DFT results

Sc₅Sb₃S (No. 193) / MACE-MPA-0 (machine-learned potential) / enthalpy of formation: -1.13 eV per atom
Y₃Sb₂Se (No. 164), (11-20) surface plane, 6.4-Å-thick slab / PBEsol / WF: 3.66 eV